First-principles data

- LiNbO3-type zinc metastannate in No. 161, (112̄6) facet: DFT (PBEsol) (remark: may be polar) surface energy γ 1.47 J m⁻²
- Dy₃O₁₂Sb₅ in No. 217: r2SCAN meta-GGA volumetric mass density 6.84 g/cm³, energy relative to competing phases -45 meV per atom
- Ba₂O₈P₂Zn in No. 12: r2SCAN meta-GGA heat of formation -2.80 eV atom⁻¹
- La3Ru2Ge4 in C2/m: r2SCAN+rVV10, with faces that a learned potential relaxed and DFT didn't E_f (5 nm NP, from slabs relaxed by MLIP, not DFT) -0.561 eV atom⁻¹
- B₄HgMo₅ in No. 47: r2SCAN meta-GGA volumetric mass density 10.02 g/cm³, energy relative to competing phases 146 meV per atom, cohesive energy Ec 5.59 eV atom⁻¹, density of states at the Fermi level 0.37 per eV per atom
- Cu3HgTe2 in C2/m: r2SCAN+rVV10 magnetization M 0.00 μB/atom
- ordered Sn₀.₇₅Ge₀.₂₅ in No. 115: r2SCAN+rVV10 calculated band gap Eg 0.00 eV
- In2SbP in I-42d: HSE06 hybrid DFT volume per atom 30.0 Å³ per atom
- Mn₅Sn₃ in No. 193: r2SCAN meta-GGA (remark: the magnetic order is undecided) maximum local moment m_max 3.93 μB, volume magnetization μ0M 0.92 T, absolute spin polarisation at the Fermi level 12 %, energy of the lowest non-ferromagnetic order relative to the ferromagnetic state -16 meV per magnetic atom; vs lab value: Mn5Sn3 (hexagonal NiIn type, P63/mmc): saturation moment per atom 0.769 μB
- Ba₆Pd in No. 62, (011) facet: r2SCAN meta-GGA surface energy γ 0.33 J m⁻²
- AgCuSnTe₄Zn in No. 82, neutral vacant Zn site (VZn), zinc-rich environment: r2SCAN meta-GGA formation energy 1.48 eV
- Heusler GaHfPd₂, neutral vacant Hf site (VHf), hafnium-rich environment: r2SCAN meta-GGA formation energy 1.75 eV